We ran r²SCAN+SOC on neutral Al_Zr (next to 8 In and 4 Zr) in tetragonal Zr3In2Al (space group P4/mmm) (24-atom cell, from the pure elements) and found that its defect formation energy is 0.7 eV. We ran PBEsol on orthorhombic V3Mo (space group Immm) and found that its lowest optical phonon at the zone centre (negative if imaginary) is 210.9 cm⁻¹. We ran HSE06 on a (101) slab of tetragonal Zr4CoGa (space group P4/mcc) (6.2 Å film) and found that its density of states within about 0.2 eV of the Fermi level is 0.753 states/eV per atom. When Sc3CuZnCd2Si2 (space group Amm2) is calculated with MS2, the density of states within about 0.4 eV of the Fermi level is 0.347 states/eV per atom.